DFT results

Crystal & Symmetry & Method & Result \\
\hline
Sr2NBr & R-3m & an independent-particle absorption spectrum (r2SCAN, shifted to HSE06's gap) & birefringence at 589 nm 0.024; refractive index at 589 nm 2.21; calculated height of the onset of absorption above the band gap 0.07 eV \\
Tl$_{2}$WO$_{3}$(TeO$_{3}$) & R3m, no. 160 & r2SCAN & volume 16.2 Å³/atom \\
BaMg2PbSn & P4/nmm & r2SCAN+rVV10 & density 5.72 g/cm³; energy above competing phases 6 meV/atom; cohesive energy 3.04 eV/atom; states at Fermi level 0.19 per eV per atom \\
Nb$_{2}$BAs & P6$_{3}$/mmc, no. 194 & phonons alone in r2SCAN, at 300 K & mean free path of electrons at 300 K in r2SCAN 8.7 nm \\
BaZnSbH & P3m1, no. 156 & HSE06 & calculated least direct gap 1.99 eV \\
AuHg$_{4}$ & I4/mmm, no. 139 & the learned potential PET-MAD, at its own relaxed structure and not DFT's & volume in a learned potential, at its own relaxed structure 24.91 Å³ per atom; formation energy in a learned potential, at its own relaxed structures 0.181 eV per atom; energy above rivals in a learned potential, at its own relaxed structures 190 meV per atom \\
Ho$_{5}$Mg$_{3}$SiS$_{6}$ & P4/nmm, no. 129 & a learned potential, on a structure that the potential relaxed and DFT didn't & volume by a learned potential, on a structure that it relaxed and DFT didn't 19.72 Å³ per atom; formation energy by a learned potential, on a structure that it relaxed and DFT didn't -1.727 eV per atom; energy above rivals by a learned potential, on a structure that it relaxed and DFT didn't 81 meV per atom \\
YPtI & R$\bar{3}$m, no. 166 & r2SCAN+rVV10 & density-of-states mass of the electrons 4.19 mₑ; electron mass in the lightest direction 0.72 mₑ; electron mass in the heaviest direction 3.79 mₑ; electrons' distance to the next band at their edge 1.57 eV; density-of-states mass of the holes 8.19 mₑ; hole mass in the lightest direction 1.19 mₑ \\